Simulation summary

Calculations on In$_{2}$Pd$_{2}$MgLi (space group P$\bar{3}$m1) with r²SCAN yield a palladium 4d occupation number per atom of 9.5, a Pd 4d-band center vs. E$_{F}$ (occupied states) of -3.33 eV, an indium 5s occupation number per atom of 1.2, an In 5s-band center vs. E$_{F}$ (occupied states) of -6.16 eV, an indium 5p occupation number per atom of 2.5 and an In 5p-band center vs. E$_{F}$ (occupied states) of -3.06 eV. Calculations on TiLaSbO$_{6}$ (space group P312) with r²SCAN yield a m$_{e}$* of 1.20 m0. Calculations on CoSCl (space group Pmmn) with r²SCAN+rVV10 yield a V/N of 18 Å³/atom. Calculations on V$_{2}$MnMgO$_{6}$ (space group C2/c) with r²SCAN+U shifted to the HSE06 gap yield a long-wavelength index of refraction of 2.22, an electronic dielectric constant of 4.92, a refractive index n (λ = 589 nm) of 2.47, a long-wavelength refractive-index anisotropy of 0.268, a birefringence (λ = 589 nm) of 0.407 and a photon energy at which the direct absorption coefficient reaches 1 μm⁻¹ of 2.31 eV. With r²SCAN+rVV10, we obtain for NbPbRbS$_{4}$ (space group P2$_{1}$/m) an average Bader volume per Rb atom of 28.5 Å³, an average Bader volume per Pb atom of 24.6 Å³, an average Bader volume per Nb atom of 14.0 Å³ and an average Bader volume per S atom of 34.0 Å³. With r²SCAN, we obtain for GaRu$_{2}$La$_{2}$ (space group C2/c) an ε$_{2}$ at 3 eV excluding the intraband (Drude) term of 16 and an ε$_{2}$ at 5 eV excluding the intraband (Drude) term of 7.7. Calculations on M'-yttrium tantalate with r²SCAN yield a conduction-band effective mass at 35° from the c axis of 1.2 m0, a m$_{n}$* at 35° to the bc-plane normal of 2.4 m0 and an effective electron mass in the b direction of 2.6 m0. Calculations on Rb2TiSe2S (space group P-1) with r²SCAN+rVV10 shifted to the HSE06 gap yield a theoretical absorption edge offset above E$_{g}$ of 0.10 eV, a photon energy at which the direct absorption coefficient reaches 10 μm⁻¹ of 3.12 eV, an absorption coefficient at 589 nm from direct transitions of 0.00 per μm and an ideal solar conversion efficiency of a 0.5 micron thick PV cell without phonon-assisted absorption of 14.8 %. With r²SCAN + SOC, we obtain for Au$_{2}$TlRbS$_{2}$ (space group Amm2) a VB spin splitting of 1 meV, a valence-band spin-splitting strength α$_{v}$ of 0.12 eV Å, a conduction-band spin splitting Δ$_{c}$ of 100 meV and a spin-splitting parameter α of the conduction band of 0.85 eV Å. With r²SCAN shifted to the HSE06 gap, we obtain for Bi$_{3}$TiNbO$_{9}$ (bismuth titanium niobate) (space group P2$_{1}$) a photon energy at which the direct absorption coefficient reaches 1 μm⁻¹ of 4.09 eV, a theoretical absorption edge offset above E$_{g}$ of 0.17 eV, a photon energy at which the direct absorption coefficient reaches 10 μm⁻¹ of 4.75 eV, an absorption coefficient at 589 nm from direct transitions of 0.00 per μm and an ideal solar conversion efficiency of a 0.5 micron thick PV cell without phonon-assisted absorption of 0.0 %. With r²SCAN, we obtain for BiSn$_{3}$Zn$_{4}$Sr$_{2}$ (space group P$\bar{4}$m2) an unscreened intraband plasma energy of 4.60 eV, a smallest principal value of unscreened ħω_p of 1.30 eV, a lowest plasmon energy of 12.02 eV, a solar energy absorption of an opaque layer of 42 %, a luminous transmittance of a 10 nm thick film of 16 % and a spectral extent of optical hyperbolicity of 0.40 eV. With r²SCAN, we obtain for CrW$_{2}$V$_{5}$ (space group I4/mmm) a bulk modulus K of 207 GPa. With r²SCAN, we obtain for PdLaCa$_{2}$ (space group Cmcm) a bulk modulus K of 27 GPa. With r²SCAN, we obtain for GaAuZr$_{2}$ (space group P4/mmm) a ρλ product along the least favorable axis of 25.0 ×10⁻¹⁶ Ω m². Calculations on CoZnRb$_{2}$Cs$_{4}$O$_{5}$ (space group Cm) with r²SCAN+U yield a formation energy from the elements of -1.4 eV/atom. Calculations on Mg$_{3}$Ca$_{4}$ (space group P6/mmm) with r²SCAN yield a mean Bader effective charge Q$_{B}$ of Ca of 0.72 e and a mean Bader effective charge Q$_{B}$ of Mg of -0.96 e. Calculations on La3Pd2Al4 (space group C2/m) with r²SCAN yield a formation energy from the elements of -0.7 eV/atom. Calculations on Au$_{2}$BaSe$_{2}$ (space group I4$_{1}$/amd) with r²SCAN+rVV10 yield a conduction-band effective mass parallel to the ab plane of 0.51 m0 and a m$_{e}$*[001] of 0.25 m0. Calculations on Pd$_{3}$RhCa$_{2}$Sb$_{4}$ (space group P$\bar{4}$m2) with r²SCAN yield a ρλ product along the least favorable axis of 45.5 ×10⁻¹⁶ Ω m². With r²SCAN+rVV10, we obtain for Y4CO (space group P2/m) a V$_{zz}$(C) of -0.46 ×10²¹ V/m², a η$_{Q}$(C) of 0.78, a V$_{zz}$(O) of -0.87 ×10²¹ V/m², a η$_{Q}$(O) of 0.91, a modulus of the oxygen nuclear quadrupole coupling e²Qq/h of 0.539 MHz and a highest ν$_{NQR}$(O) of 0.145 MHz. Calculations on CeCaLi$_{2}$F$_{8}$ (space group I$\bar{4}$) with r²SCAN yield an effective mass of holes in the a–b plane of 15 m0 and a hole effective mass along the c axis of 7.1 m0. With HSE, we obtain for VMnSbO$_{6}$ (space group Pbcn) a largest absolute integrated magnetization in any Mn atomic sphere of 4.17 μB and a largest absolute integrated magnetization in any V atomic sphere of 0.17 μB. Calculations on In(NO$_{3}$)$_{3}$ (indium nitrate) (space group Cc) with r²SCAN yield a mean Bader effective charge Q$_{B}$ of In of 2.09 e, a mean Bader effective charge Q$_{B}$ of N of 0.91 e and a mean Bader effective charge Q$_{B}$ of O of -0.53 e. With r²SCAN, we obtain for orthorhombic barium metaniobate (space group C222$_{1}$) an energy separation between the two highest valence bands of 0.00 eV.